Calculated properties

| compound | system | method | remark | relative enthalpy ΔH at 298 K (isolated reactants taken as zero) [kJ mol⁻¹] |
|---|---|---|---|---|
| the reactant complex of the gas-phase protolysis Ti(OH)3I + H2O → Ti(OH)4 + HI | singlet | PW6B95-D3(BJ)//ωB97X-D3(BJ) | not checked against measurements | -36.7 |
| the reactant complex of the gas-phase insertion WCl5 + SiHCl → W(SiHCl2)Cl4 | doublet | r2SCAN-D4//ωB97X-D3(BJ) | not checked against measurements; strong spin-orbit coupling is left out | -118.0 |
| product complex of the gas-phase ligand exchange Ir(acac)(cod) + AlI3 → Ir(cod)I + Al(acac)I2 | singlet; acac: acetylacetonate, cod: 1,5-cyclooctadiene | PW6B95-D3(BJ)//ωB97X-D3(BJ) | not checked against measurements | -266.0 |
| intermediate minimum on the potential energy surface for the gas-phase ligand exchange RhCl3 + Ga(CH3)3 → Rh(CH3)Cl2 + Ga(CH3)2Cl | total spin 0, having both the existing and the new bonds | PBE0-D3(BJ)//ωB97X-D3(BJ) | not checked against measurements; a ground state's spin is unsure | -134.9 |
| product complex of the gas-phase abstraction Mo((CH3)3CN)2Cl2 + H → Mo((CH3)3CN)2Cl + HCl | total electron spin 1/2 | ωB97M-V//ωB97X-D3(BJ) | not checked against measurements | -64.9 |
| product complex of the gas-phase ligand exchange Co(tmeda)Cl2 + SiH(CH3)3 → CoH(tmeda)Cl + SiCl(CH3)3 | quartet; tmeda: tetramethylethylenediamine | PBE0-D3(BJ)//ωB97X-D3(BJ) | not checked against measurements | 39.8 |
| product complex for the gas-phase abstraction reaction InF3 + GeH3 → InF2 + GeH3F | total electron spin 1/2 | r2SCAN-D4//ωB97X-D3(BJ) | not checked against measurements | -170.1 |
| an intermediate of the gas-phase silylation IrCl(CO)3 + SiH2Cl2 → Ir(SiHCl2)(CO)3 + HCl | singlet, whose only reacting bonds are the old Ir-Cl and the new Ir-Si | PW6B95-D3(BJ)//ωB97X-D3(BJ) | not checked against measurements | -58.9 |